First-principles data

With HSE06 hybrid DFT, we obtain for Ga_{Si}–B_{Si} in diamond cubic Si (Fd-3m) (charge -1, spin 1/2, about C3v symmetry, nucleus: Si with 3 Si at 2.34 to 2.37 Å and 1 Ga at 2.43 Å, 3.96 Å from the atom with the most spin, mean of 3 alike) (remark: probably depends on the cell's size; the isotropic part lacks core polarization) a ²⁹Si A-tensor principal component of least magnitude of 0.39 MHz, a ²⁹Si principal hyperfine coupling constant (intermediate in magnitude) of 1.06 MHz and a largest-magnitude principal value of the ²⁹Si hyperfine tensor of -7.89 MHz.